Computed values

PBE0-D3(BJ) gives gaseous Hf(SiH3)4 a distance from the central Hf to the ligand Si atom of 2.728 Å, an IAO charge on the central Hf of 1.14 e and an atoms-in-molecules (AIM) charge of the central Hf atom of 1.74 e. ωB97X-D3(BJ) gives gaseous Hf(SiH3)Cl3 (name: trichloro(silyl)hafnium) a Hf–Si distance of 2.688 Å, a distance between the central Hf atom and a coordinating Cl atom of 2.315 Å, a smallest Cl–Hf–Cl bond angle of 114 °, a maximum Cl–Hf–Cl valence angle of 115 ° and a chlorine–hafnium–silicon angle of 104 °.